Computed values

Formula  Space group  Case  Method  Radial distance R of the 3 nearest N atoms from Al [Å]  Distance between Al and its 4th closest N neighbour [Å]  Shortest Al–Ga interatomic distance [Å]
wurtzite GaN  #186  interstitial Al, defect charge of +1  PBEsol  1.92  1.99  2.21